PBEsol predicts that ZrAcO2N [Pnma] has a G of 96 GPa and a tensile modulus of 244 GPa.
PBEsol gives TiNa2As2 [Ibam] a G of 10 GPa and a tensile modulus of 26 GPa.
r²SCAN+rVV10 predicts that Bi2ScEr [P-3m1] has a G of 39 GPa and a tensile modulus of 97 GPa.
r2SCAN gives CaHg3O2 [C2/m] a G of 23 GPa and a tensile modulus of 59 GPa.
r2SCAN gives Sn2Ga2Zn3SiN8 [Pc] a G of 90 GPa and a tensile modulus of 231 GPa.
r2SCAN gives V2Zn2O7 [P21/c] a G of 47 GPa and a tensile modulus of 122 GPa.
r²SCAN+rVV10 gives Zr2AlNaN4 [Cmcm] a G of 91 GPa and a tensile modulus of 227 GPa.
r²SCAN+U gives Ni2K3IO9 [P63/mmc] a G of 16 GPa and a tensile modulus of 42 GPa.
r²SCAN+U gives Ti11SiO24 [C2] a G of 68 GPa and a tensile modulus of 182 GPa.
r2SCAN gives AcTc2Ge2 [I4/mmm] a G of 33 GPa and a tensile modulus of 89 GPa.
r2SCAN predicts that Mg2WMoN4 [Pbcm] has a G of 208 GPa and a tensile modulus of 496 GPa.
r²SCAN+rVV10 predicts that LiNa2Sb [P63/mmc] has a G of 19 GPa and a tensile modulus of 46 GPa.
r2SCAN predicts that HfPb3O8 [P-421m] has a G of 66 GPa and a tensile modulus of 176 GPa.
r²SCAN+rVV10 gives Ba9Hg2Se9 [I4/mmm] a G of 18 GPa and a tensile modulus of 47 GPa.
r2SCAN gives GaRu2Er3Ge2 [C2/m] a G of 52 GPa and a tensile modulus of 136 GPa.
PBEsol gives Ti4C3As [P63/mmc] a G of 115 GPa and a tensile modulus of 293 GPa.
r²SCAN+rVV10 gives AgI [F-43m] a G of 4 GPa and a tensile modulus of 12 GPa. Experiment gives AgI (wurtzite, P63mc) a shear modulus of 4.39 GPa (298 K, Hill average of measured single-crystal constants, ultrasonic pulse). Experiment gives AgI (β, P63mc) a Young's modulus of 12 GPa.
r2SCAN gives RbTa8C4Se8 [R3m] a G of 25 GPa and a tensile modulus of 63 GPa.
r2SCAN gives CsPt50 [I4/m] a G of 45 GPa and a tensile modulus of 128 GPa.
r²SCAN+U predicts that LiNiAlO4 [P4122] has a G of 94 GPa and a tensile modulus of 236 GPa.
r²SCAN+rVV10 gives NaKSbAsF10 [P1] a G of 8 GPa and a tensile modulus of 19 GPa.
r2SCAN gives Zn4Zr5 [Im-3m] a G of 38 GPa and a tensile modulus of 101 GPa.
r²SCAN+D4 gives LiH2AsO4 [Pna21] a G of 17 GPa and a tensile modulus of 44 GPa.
r2SCAN gives Ce2SrO4 [Cmcm] a G of 40 GPa and a tensile modulus of 105 GPa.